When Ba₂O in P4/nmm is calculated with r²SCAN, the formation energy is -1.81 eV per atom.
We ran r2SCAN+U on Na₄Cu₃FeO₈ in P1̄ and found that its largest atomic moment is 3.96 μB and its lead of parallel spins over the best other order is -48 meV per magnetic atom.
We ran Boltzmann equation in r2SCAN on LiZnBO₃ in Cc and found that its share of the lattice thermal conductivity that is tunnelling between modes at 300 K by the Boltzmann equation in r2SCAN is 6.72 %, its ratio of the best direction's lattice thermal conductivity to the worst's at 300 K by the Boltzmann equation in r2SCAN is 1.64, its lattice thermal conductivity in its worst direction at 300 K by the Boltzmann equation in r2SCAN is 3.72 W/(m K), its mean width of the phonons, as a share of their frequency, at 300 K by the Boltzmann equation in r2SCAN is 4.11 %, its mean lattice thermal conductivity at 300 K by the Boltzmann equation in r2SCAN is 4.88 W/(m K) and its mean lattice thermal conductivity in r2SCAN at 300 K in grains of 20 nm is 2.05 W/(m K).
We ran r2SCAN linear response, Monte Carlo on cuprokalininite (copper thiochromite) (transition: Curie) and found that its Curie temperature by linear response is 373 K. In the lab, CuCr2S4 (Fd-3m) shows a Curie temperature of 360 K (powder, approximate).
We ran r²SCAN on the (112) surface of Ti2CuSi2 in C2/m and found that its work function is 4.65 eV.
We ran r²SCAN on TiNiSi-type MnNiSi and found that its ratio of the second-greatest to the greatest of the three principal plasma energies is 0.92, its share of sunlight that a flat surface absorbs is 45 %, its transmittance of daylight through a film 10 nm thick is 23.2 %, its plasmonic quality −ε1/ε2 at 555 nm is 0.00, its reflectance at 555 nm is 52 % and its contrast of the reflectance between polarisations at 555 nm is 10 points.
When Ag₂HgSiSeS₃ in Pc is calculated with r2SCANh, the calculated least direct gap is 1.88 eV, the calculated band gap with spin-orbit coupling is 1.87 eV, the density is 5.56 g/cm³ and the energy above competing phases is 20 meV/atom.
We ran r²SCAN on the (202̄1) face of Sr₂Au₆Ge₃ in P6̄2m and found that its surface energy is 0.79 J/m².
When γ′-Fe4N in Pm-3m is calculated with r²SCAN, the calculated band gap is 0.00 eV.
When K3FeO3 in C2/m is calculated with r²SCAN, the shear modulus is 19 GPa and the Young's modulus is 49 GPa.
When hexagonal delafossite silver iron oxide is calculated with Boltzmann equation in r2SCAN+U, the share of the lattice thermal conductivity that is tunnelling between modes at 300 K by the Boltzmann equation in r2SCAN+U is 0.88 % and the mean width of the phonons, as a share of their frequency, at 300 K by the Boltzmann equation in r2SCAN+U is 1.72 %.
When Bi4ZnO9 in P2/c is calculated with HSE06 (remark: with spin-orbit coupling), the energy above competing phases is 104 meV/atom.